Computed values

At the r2SCAN+rVV10 level, a top Sn atom (originally bonded to 5 O) carrying 2 acac (the surface has 2 H on its O atoms) on pristine rutile SnO2(110) (surface area of 1.29 nm² per cell) (remark: a state may be metastable; sensitive to the slab's thickness) shows a Bader charge of the Sn atom of 2.62 e, a total Bader charge of the ligands of -1.29 e, an outward displacement of the Sn atom of 1.03 Å, a length of the Sn atom's shortest bond to the surface of 2.08 Å and a number of the Sn atom's remaining bonds to the surface of 4.